First-principles data

Calculations on tetragonal IrNiFe₆ (space group P4/mmm) with r2SCAN yield a reflectivity (450 nm) of 51 %, a reflectivity (550 nm) of 60 %, a reflectivity (633 nm) of 61 % and a reflectivity (650 nm) of 61 %.
With r2SCAN, we obtain for tetragonal Sn₄Mg₃CaBa₂ (space group P4̄m2) a reflectivity (450 nm) of 49 %, a reflectivity (550 nm) of 48 %, a reflectivity (633 nm) of 45 % and a reflectivity (650 nm) of 45 %.
With r2SCAN, we obtain for Y2TiPt2In3 (space group Amm2) a reflectivity (450 nm) of 57 %, a reflectivity (550 nm) of 62 %, a reflectivity (633 nm) of 61 % and a reflectivity (650 nm) of 61 %.
With r2SCAN, we obtain for orthorhombic Sn₂La (space group Cmmm) a reflectivity (450 nm) of 53 %, a reflectivity (550 nm) of 52 %, a reflectivity (633 nm) of 56 % and a reflectivity (650 nm) of 56 %.
Calculations on Mg2AgAu4Al (space group R-3m) with r2SCAN yield a reflectivity (450 nm) of 82 %, a reflectivity (550 nm) of 82 %, a reflectivity (633 nm) of 76 % and a reflectivity (650 nm) of 76 %.
Calculations on orthorhombic Ti₂ZrTe (space group Cmcm) with r2SCAN yield a reflectivity (450 nm) of 49 %, a reflectivity (550 nm) of 50 %, a reflectivity (633 nm) of 52 % and a reflectivity (650 nm) of 52 %.
Calculations on tetragonal Bi₂SnY (space group P4/mmm) with r²SCAN+rVV10 yield a reflectivity (450 nm) of 54 %, a reflectivity (550 nm) of 59 %, a reflectivity (633 nm) of 64 % and a reflectivity (650 nm) of 64 %.
With r2SCAN, we obtain for hexagonal PbAgHo (space group P6₃mc) a reflectivity (450 nm) of 50 %, a reflectivity (550 nm) of 56 %, a reflectivity (633 nm) of 58 % and a reflectivity (650 nm) of 58 %.
With r2SCAN, we obtain for tetragonal RhNi₂Sb (space group P4/mmm) a reflectivity (450 nm) of 58 %, a reflectivity (550 nm) of 65 %, a reflectivity (633 nm) of 66 % and a reflectivity (650 nm) of 66 %.
With r2SCAN, we obtain for trigonal Ga₂BaH₂ (space group P3̄m1) a reflectivity (450 nm) of 41 %, a reflectivity (550 nm) of 39 %, a reflectivity (633 nm) of 39 % and a reflectivity (650 nm) of 39 %.
With r2SCAN, we obtain for tetragonal ZnRh₄Y₃ (space group P4/mmm) a reflectivity (450 nm) of 36 %, a reflectivity (550 nm) of 46 %, a reflectivity (633 nm) of 54 % and a reflectivity (650 nm) of 55 %.
Calculations on hexagonal TaInSe₂ (space group P6̄m2) with r2SCAN yield a reflectivity (450 nm) of 45 %, a reflectivity (550 nm) of 34 %, a reflectivity (633 nm) of 33 % and a reflectivity (650 nm) of 34 %.
Calculations on hexagonal Sn₂Pd₄LaBa (space group P6̄m2) with r2SCAN yield a reflectivity (450 nm) of 39 %, a reflectivity (550 nm) of 40 %, a reflectivity (633 nm) of 39 % and a reflectivity (650 nm) of 41 %.
Calculations on tetragonal GaRhBa (space group P4/nmm) with r²SCAN+rVV10 yield a reflectivity (450 nm) of 54 %, a reflectivity (550 nm) of 46 %, a reflectivity (633 nm) of 48 % and a reflectivity (650 nm) of 50 %.
Calculations on cubic Zn₂CuMn (space group Fm3̄m) with r2SCAN yield a reflectivity (450 nm) of 30 %, a reflectivity (550 nm) of 53 %, a reflectivity (633 nm) of 71 % and a reflectivity (650 nm) of 72 %.
With r2SCAN, we obtain for tetragonal Au₂SrSi₂ (space group P4/nmm) a reflectivity (450 nm) of 48 %, a reflectivity (550 nm) of 50 %, a reflectivity (633 nm) of 55 % and a reflectivity (650 nm) of 57 %.